First-principles data

orthorhombic GeBi2Se2Te2 (Imm2, no. 44); DFT-r2SCAN; density 6.731 g/cm^3; average nearest-neighbor distance ⟨d_NN⟩ 2.756 Å; lattice constant a 5.999 Å; unit cell dimension b 6.049 Å; unit-cell edge length c 12.29 Å; mean distance between the Bi site and its first-shell neighbors 2.988 Å
hexagonal Hf5CuSn3 (P6_3/mcm, no. 193); PET-OMat-S (machine-learned potential); volume per atom 20.6 Å³ per atom
trigonal ordered Sc0.5In0.5N (P-3m1, no. 164); PET-MAD-S 1.6 (machine-learned potential); volume per atom 11.9 Å³ per atom
rutile SnO2 (P4_2/mnm, no. 136); DFT-PBE; density 6.627 g/cm^3; average nearest-neighbor distance ⟨d_NN⟩ 2.090 Å; lattice constant a 4.829 Å; unit-cell edge length c 3.239 Å; mean bond length between the Sn site and its 6 nearest neighbours 2.091 Å; vs experimental value: density 6.95 g/cm³ (cassiterite, single crystal), a = 4.738, c = 3.187 Å (tetragonal)
H2NiO2 (P-3m1), started as P-3m1; DFT (LDA) (remark: doubtful: it includes the strain energy of another functional's geometry); heat of formation -1.02 eV/atom; vs experimental value: formation enthalpy -129.1 kcal/mol (298 K, EMF and calorimetry)
cubic BePr3PSe4 (P-43m, no. 215); DFT-PBEsol; heat of formation -1.28 eV/atom
GeSiC2 (P63mc); GLLB-SC; directionally averaged hole effective mass (harmonic mean) 0.579 m_e
trigonal YLuAl2O6 (P-3m1, no. 164), +2.4% axial strain in the [0001] direction; HSE06@PBE; calculated E_g (direct) 5.757 eV
tetragonal ScYN2 (P4/mmm, no. 123); DFT-PBEsol; C44 141.2 GPa; ν_H 0.198; polycrystalline P-wave velocity 8.460 km/s; shear sound speed (polycrystalline) 5.193 km/s; θ_D^el 728.6 K
orthorhombic Zr2TaCo2Si3 (Cmc2_1, no. 36), (001) biaxial strain, ε = -1.6%; PW91; calculated electronic band gap 0.00 eV
rhombohedral ordered AlIn0.5Ga0.5S3 (R3, no. 146); WC; directionally averaged hole effective mass (harmonic mean) 0.647 m_e
tetragonal Zr3GeO8 (I-42m, no. 121); DFT-PBEsol; bulk modulus B 215 GPa